Simulation summary

Calculations on a-Zn-In-Al-O (cation ratio Zn:In:Al = 40:36:24) with r2SCAN with HSE06's shift (remark: a learned potential made the glass) yield a refractive index n at λ = 633 nm of 1.965.

With r2SCAN with HSE06's shift, we obtain for a-B-Zn-O (cation ratio B:Zn = 61:39) (remark: a learned potential made the glass) a refractive index n at λ = 633 nm of 1.653.

Calculations on amorphous In56Zn36Ga8 oxide with r2SCAN with HSE06's shift (remark: a learned potential made the glass) yield a refractive index n at λ = 633 nm of 2.133.

Calculations on amorphous Si76C24 at 2.550 g/cm³ with r2SCAN with HSE06's shift (remark: a learned potential made the glass; this method failed a lab check: refractive index) yield a refractive index n at λ = 633 nm of 3.953.

With r2SCAN with HSE06's shift, we obtain for a-(In0.51Ga0.32Al0.17)2O3 (remark: a learned potential made the glass) a refractive index n at λ = 633 nm of 1.982.

Calculations on a-Si0.505N0.495:H (5 at.% H, 2.860 g/cm3) with r2SCAN with HSE06's shift (remark: a learned potential made the glass; this method failed a lab check: refractive index) yield a refractive index n at λ = 633 nm of 2.472.

With r2SCAN with HSE06's shift, we obtain for a-ITO (Sn:In = 72:28) (remark: a learned potential made the glass) a refractive index n at λ = 633 nm of 2.103.

With r2SCAN with HSE06's shift, we obtain for a-Si-N-B-O (39 at.% N, 14 at.% B and 7 at.% O, balance Si, 2.405 g/cm3) (remark: a learned potential made the glass; this method failed a lab check: refractive index) a refractive index n at λ = 633 nm of 2.426.

Calculations on a-SiC0.512N0.927 (2.297 g/cm3) with r2SCAN with HSE06's shift (remark: a learned potential made the glass; this method failed a lab check: refractive index) yield a refractive index n at λ = 633 nm of 2.254.

Calculations on amorphous Sn56Ga32Al12 oxide with r2SCAN with HSE06's shift (remark: a learned potential made the glass) yield a refractive index n at λ = 633 nm of 1.996.

Calculations on a-In-Zn-Hf-O (cation ratio In:Zn:Hf = 65:25:10) with r2SCAN with HSE06's shift (remark: a learned potential made the glass) yield a refractive index n at λ = 633 nm of 2.114.

Calculations on a-IGZO (Ga:In:Zn = 34:33:33) with r2SCAN with HSE06's shift (remark: a learned potential made the glass) yield a refractive index n at λ = 633 nm of 2.030.